- YIn11N12 (P3m1), (01-12) surface: r²SCAN+rVV10 surface energy σ 1.81 J/m²
- LiGa<sub>6</sub>Si (#166), (11-20) slab: r²SCAN surface energy σ 0.86 J/m²
- Sn<sub>2</sub>Se<sub>3</sub> (#148), (01-12) slab: r²SCAN (remark: perhaps lowered by a distortion) surface energy σ 0.12 J/m²
- Ba3ZrS5 (P4/mmm), (100) surface: r²SCAN+rVV10 surface energy σ 0.58 J/m²
- Sc<sub>2</sub>MgIr<sub>2</sub>Sb<sub>2</sub> (#166), (01-15) slab: r²SCAN surface energy σ 1.02 J/m²
- ordered Ga<sub>0.5</sub>Al<sub>0.5</sub>Bi (#122), (110) slab: r²SCAN+rVV10 surface energy σ 0.55 J/m²
- BeCP<sub>2</sub> (#122), (102) slab: r²SCAN+rVV10 surface energy σ 1.54 J/m²
- Ag<sub>3</sub>Au<sub>5</sub>S<sub>4</sub> (#166), (11-20) slab: r²SCAN surface energy σ 0.49 J/m²
- VMo3N4 (P63mc), (10-11) surface: r²SCAN surface energy σ 2.31 J/m²
- YGe<sub>3</sub> (#63), (041) slab: r²SCAN+rVV10 surface energy σ 1.10 J/m²
- PtBe<sub>3</sub>Al<sub>2</sub> (#160), (0001) slab: r²SCAN surface energy σ 0.33 J/m²
- VRhGe (#216), (311) slab: r²SCAN+rVV10 (remark: may be polar) surface energy σ 2.37 J/m²
- TlPb2BiSe4 (R-3m), (0001) surface: r²SCAN+rVV10 surface energy σ 0.35 J/m²
- ScHfTiN<sub>3</sub> (#156), (10-12) slab: r²SCAN surface energy σ 1.54 J/m²
- Sc<sub>2</sub>MoB<sub>5</sub> (#63), (101) slab: r²SCAN surface energy σ 2.69 J/m²
- Pt<sub>2</sub>TiO<sub>4</sub> (#141), (102) slab: r²SCAN+U surface energy σ 0.98 J/m²
- Lu<sub>2</sub>BC<sub>2</sub> (#139), (110) slab: GGA-PBEsol surface energy σ 1.36 J/m²
- CoAsTe (#198), (201) slab, NM calculation: r²SCAN surface energy σ 1.05 J/m²
- HfSe3 (P21/m), (001) surface: r²SCAN+rVV10 surface energy σ 0.17 J/m²
- BeHfO<sub>3</sub> (#167), (10-10) slab: r²SCAN surface energy σ 1.58 J/m²
- Zn<sub>2</sub>GaGeI<sub>3</sub> (#25), (010) slab, terminated at a different atomic plane: r²SCAN (remark: may be polar) surface energy σ 0.48 J/m²
- LiTl<sub>2</sub>CrF<sub>6</sub> (#166), (01-12) slab: r²SCAN surface energy σ 0.26 J/m²
- Nd<sub>2</sub>Zn<sub>6</sub>Ge<sub>3</sub> (#189), (11-21) slab, terminated at a different atomic plane: r²SCAN surface energy σ 1.08 J/m²
- Tl<sub>3</sub>IO<sub>6</sub> (#146), (0001) slab: r²SCAN surface energy σ 0.05 J/m²
- SrW<sub>4</sub>C<sub>4</sub> (#87), (121) slab: r²SCAN surface energy σ 1.87 J/m²
- TiTaB<sub>2</sub> (#11), (11-1) slab: r²SCAN surface energy σ 3.49 J/m²
- VW (Pm-3m), (211) surface: r²SCAN surface energy σ 3.43 J/m²
- Rb<sub>2</sub>KAg<sub>9</sub>Au<sub>6</sub> (#191), (10-10) slab: r²SCAN surface energy σ 0.68 J/m²
- MgIrH<sub>2</sub> (#123), (211) slab: GGA-PBEsol surface energy σ 1.19 J/m²
- BiAsO3 (Cc), (11-1) surface: r²SCAN surface energy σ 0.49 J/m²
- Rb2BiNbO6 (Fm-3m), (311) surface: r²SCAN surface energy σ 0.59 J/m²
- Cu<sub>4</sub>Cd<sub>2</sub>Zn (#148), (11-20) slab: r²SCAN surface energy σ 1.28 J/m²